hybrid DFT (HSE06) predicts that Sn on Si's site next to interstitial Si in diamond cubic Si [Fd-3m] (charge +1, spin 1/2, about Cs symmetry, nucleus: Si with 4 Si at 2.38 to 2.39 Å, 2.77 Å from the atom with the most spin) (remark: this charge is never the stable one; the isotropic part lacks core polarization) has an eigenvalue of A(²⁹Si) closest to zero of -101 MHz, an intermediate-magnitude principal value of the ²⁹Si hyperfine tensor of -102 MHz and a largest-magnitude principal value of the ²⁹Si hyperfine tensor of -102 MHz.